DFT results

amorphous In-Ga oxide (In:Ga = 1:5), O atom (bonded to 3 Ga; 2.97 Å from the defect) at an O vacancy (charge +2; the missing O was bonded to 1 In and 2 Ga; nearest metals Ga at 2.1 Å, In at 2.3 Å, Ga at 3.1 Å, Ga at 3.5 Å and In at 3.6 Å) / r²SCAN (remark: not checked against measurements; a learned potential made the glass; without the cell's charged background, about 0.2 eV higher per unit of positive charge; with the core hole its sign may differ) / initial-state O 1s binding-energy shift (relative to its element's mean in the defect-free film): 0.67 eV / initial-state O 1s binding-energy shift (relative to the same atom without the defect): 0.47 eV
α-cristobalite SiO2(101) with 4.9 single silanols per nm², band of the bend of OH bonded to Si (mixed with the Si-O stretch of OH bonded to Si; motion of the slab's own bonds; 5 modes per cell) at the reacting site after the step O-SiMe3* + BCl3 → O-BCl2* + SiMe3Cl (earlier: SiMe3(NMe2) binds at O-H and loses NMe2 as HNMe2), 1.6 nm² cell / PBEsol (remark: such values missed their lab check in r2SCAN+rVV10; the product may have lower forms) / harmonic wavenumber (intensity-weighted mean): 871 cm-1
wurtzite GaN (space group P6₃mc), (Sn_Ga–Li_Ga) defect complex, charge 0, spin 1/2, about C1 symmetry, nucleus: Ga with 4 N at 1.92 to 1.95 Å, 1.95 Å from the atom with the most spin / PBEsol on HSE06 geometries / quadrupole coupling eQVzz/h of ⁶⁹Ga: 9.49 MHz / net spin on the atom (in its Voronoi cell): 0.000 electrons
tetragonal (P4mm) PbTiO₃(001) sandwiched between short-circuited Fe(001) electrodes, 17 cation planes with PbO outermost, Fe in the bcc structure strained to the film's in-plane cell, sharp-interface monodomain model / LDA on r²SCAN+rVV10 geometries (remark: the same calculation in r2SCAN+rVV10 missed its lab check; carriers spilled into the film in r2SCAN+rVV10, so barriers and fields reflect a pinned band edge, not the interface; electrons in the film probably pin an interface's barrier; includes any change in the interface's bonding) / change in the electron barrier on polarization switching (pointing away from the electrode minus toward it): 0.56 eV
rhombohedral LaAlO3 (space group R-3c), Mg on Al's site next to N on O's site, in its lowest form at each charge / r²SCAN (remark: rough, as the host's stress is far from linear; not checked against measurements) / pressure coefficient of the transition level's height above the valence band (+3/+2): -2 meV/GPa / pressure coefficient of the transition level's depth below the conduction band (+3/+2): -4 meV/GPa
bare Ag(111), ordered monolayer of the phosphonic acid C6H2F5O3P (R-PO(OH)2 → RPO3H* + ½ H2, R = pentafluorophenyl), 3.47 molecules per nm², 2 per cell / r²SCAN+rVV10 on rev-vdW-DF2 geometries (remark: not checked against measurements) / reaction energy per molecule (from the uncoated surface and the gas, negative if favourable): -1.84 eV / work function of the uncoated surface: 4.52 eV
the aqueous cleavage of the Si-Si bond of Si(OH)3-SiH2CH3 (a cluster model of carbon-doped silicon) by water, 3 further explicit waters, in pure water, associative path / ωB97M-V/C-PCM//B3LYP-D4 (remark: this method missed its lab check; the change with temperature is unreliable) / log10 of the Eyring rate per bond in s⁻¹ (80 °C, in pure water): -7.9 / log10 of the Eyring rate per bond in s⁻¹ (160 °C, in pure water): -5.7
reaction CO* → C* + O* on Si-terminated NbSi2(10-12) precovered with 11.7 O per nm², surface cell area 1.53 nm² / r²SCAN+rVV10//rev-vdW-DF2 (remark: the same calculation in rev-vdW-DF2 missed its lab check on clean surfaces' barriers; the surface itself rearranges; the layer rearranges into a higher form than its reference, and a lower one may exist; the layer has a lower arrangement that the search missed; may include a further rebuilding of the surface) / activation barrier from the adsorbed reactant: 0.16 eV